{"compound": "NiAs-type SnCu", "system": "point defect Au_Sn, 1 of 16 replaced", "method": "MS-PBEl", "density of states N(E) averaged over approximately EF ± 0.4 eV [states/eV per atom]": 0.315}
{"compound": "Y8Pt3PSe4", "space_group": "R-3m", "system": "neutral point defect Vac_Y (next to 3 Pt and 3 Se), 32-atom supercell", "method": "HISS", "density of states N(E) averaged over approximately EF ± 0.4 eV [states/eV per atom]": 0.447}
{"compound": "D019 Ti3In", "system": "point defect Cd_In, 1 of 6 replaced", "method": "GGA-PBEsol", "density of states N(E) averaged over approximately EF ± 0.4 eV [states/eV per atom]": 1.285}
{"compound": "barium lanthanum silicide (BaLaSi2)", "space_group": "P21/m", "method": "HSE06", "density of states N(E) averaged over approximately EF ± 0.4 eV [states/eV per atom]": 0.555}
{"compound": "Ta2CN", "space_group": "P-3m1", "method": "MGGAC", "density of states N(E) averaged over approximately EF ± 0.4 eV [states/eV per atom]": 0.424}
{"compound": "T′-La4Ni3O8", "method": "r²SCAN", "density of states N(E) averaged over approximately EF ± 0.4 eV [states/eV per atom]": 0.230}
{"compound": "Nb-Co-Ni-Al compound Nb2Co8NiAl", "space_group": "P3m1", "system": "point defect Fe_Co (site 4 of 4), 1 of 24 replaced", "method": "GGA-PBEsol", "density of states N(E) averaged over approximately EF ± 0.4 eV [states/eV per atom]": 1.359, "electron spin polarization in an energy window around EF [%]": -11.67, "total magnetization of the cell [μB]": 11.03, "largest on-site spin moment [μB]": 1.531}
{"compound": "zirconium titanium vanadium carbide (ZrTi3V2C6)", "space_group": "C2/m", "system": "point defect Pb_V, 1 of 6 replaced", "method": "HSE06", "density of states N(E) averaged over approximately EF ± 0.4 eV [states/eV per atom]": 0.223}